First-principles data

Compound, Symmetry, System, Functional, Result
VInP2Br2, "Pm, monoclinic", using the InVP2I2 cell parameters, PBE+D3(BJ), average nearest-neighbor distance 2.517 Å; average first-shell bond length around the Br site 2.813 Å
InS, -, sheet, PBEsol, average nearest-neighbor distance 2.522 Å; z_max − z_min of the atomic positions 3.113 Å; lattice parameter a 3.881 Å; lattice parameter b 10.94 Å; average nearest-neighbor distance at the 3-coordinate S site 2.538 Å
PbSiS4, "I-4, tetragonal", using the GeSiS4 cell parameters, PBEsol, average nearest-neighbor distance 2.178 Å; average nearest-neighbor distance at the 4-coordinate Pb site 2.514 Å
ordered Ga0.5Al0.5N, "P3m1, trigonal", "under biaxial strain of +3% in the (0001) plane, other dimensions fixed", PBEsol, average nearest-neighbor distance 1.943 Å; smallest first-neighbour distance of nitrogen 1.917 Å; first-shell N bond distance (max.) 1.987 Å
Ni2MnSn, Fm-3m, on the lattice of Ni2MnGa, PBE, average nearest-neighbor distance 2.514 Å; average nearest-neighbor distance at the 8-coordinate Sn site 2.514 Å
AgPdSn, I4/mmm, on the lattice of AgAuSn, PBEsol, average nearest-neighbor distance 2.743 Å; average nearest-neighbor distance at the 9-coordinate Pd site 2.864 Å
ordered W0.25Mo0.75S2, "Imm2, orthorhombic", "under biaxial strain of +2.4% in the (010) plane, other dimensions fixed", PBE+D3(BJ), average nearest-neighbor distance 2.417 Å; smallest first-neighbour distance of sulfur 2.414 Å; first-shell S bond distance (max.) 2.426 Å
PbGeSiO6, "P2, monoclinic", using the SnGeSiO6 cell parameters, PBE, average nearest-neighbor distance 1.724 Å; average nearest-neighbor distance at the 4-coordinate Pb site 2.069 Å
ordered GaSe0.75S0.25, "P3m1, trigonal", strained +2.4% in shear between [11-20] and [0001], r2SCAN+D3(BJ), average nearest-neighbor distance 2.419 Å; smallest first-neighbour distance of sulfur 2.365 Å; first-shell S bond distance (max.) 2.369 Å
Bi2Sb2Se3Te3, Pm, "-1.5% biaxial strain in the (001) plane, other dimensions held", PBE+D3(BJ), average nearest-neighbor distance 2.897 Å; smallest first-neighbour distance of bismuth 2.864 Å; first-shell Bi bond distance (max.) 3.142 Å
orthorhombic dicalcium stannide, -, strained +0.75% in shear between [010] and [100], PBE, average nearest-neighbor distance 3.221 Å; smallest first-neighbour distance of tin 3.158 Å; first-shell Sn bond distance (max.) 3.708 Å
beta-B2HfO5, -, strained +2.25% in shear between [001] and [010], PBE, average nearest-neighbor distance 1.539 Å; smallest first-neighbour distance of oxygen 1.428 Å; first-shell O bond distance (max.) 1.546 Å
NaLiS2, P63/mmc, "+2.25% biaxial strain in the (0001) plane, other dimensions held", PBE, average nearest-neighbor distance 2.477 Å; smallest first-neighbour distance of lithium 2.692 Å; first-shell Li bond distance (max.) 2.692 Å
AlTaO4, C2/m, "+4.5% uniaxial strain along [010], other dimensions held", PBE, average nearest-neighbor distance 1.892 Å; smallest first-neighbour distance of aluminum 1.842 Å; first-shell Al bond distance (max.) 2.041 Å
δ-Ga3Ni5, -, "under uniaxial strain of +2% in the [001] direction, other dimensions fixed", PBEsol, average nearest-neighbor distance 2.446 Å; smallest first-neighbour distance of nickel 2.397 Å; first-shell Ni bond distance (max.) 2.651 Å
ordered CaCl0.4Br1.6, "P4/n, tetragonal", using the Sr5Cl2Br8 cell parameters, PBEsol, average nearest-neighbor distance 2.960 Å; average nearest-neighbor distance at the 8-coordinate Ca site 3.115 Å